Calculated properties

As, two-dimensional (2D) nanosheet by MACE-MPA-0 (machine-learned potential) → average in-plane Young's modulus of the sheet 40.27 N/m
HfSeTe, sheet by r2SCAN → average in-plane Young's modulus of the sheet 61.68 N/m
ZnH2O2, two-dimensional (2D) nanosheet by PBE → average in-plane Young's modulus of the sheet 47.84 N/m
HfNBr, two-dimensional (2D) nanosheet by PET-OMAD-S (machine-learned potential) → average in-plane Young's modulus of the sheet 129.9 N/m
Bi2S3, sheet by PET-OMat-S (machine-learned potential) → average in-plane Young's modulus of the sheet 59.80 N/m
SrSnF2I2, two-dimensional (2D) nanosheet by LDA → average in-plane Young's modulus of the sheet 53.81 N/m
HfNbSeSTe2, sheet by PBEsol (remark: doubtful: differences from other cells or methods may come from unequal k-meshes, smearings or other settings) → average in-plane Young's modulus of the sheet 58.17 N/m
InGaSeTe, two-dimensional (2D) nanosheet by PBEsol → average in-plane Young's modulus of the sheet 55.10 N/m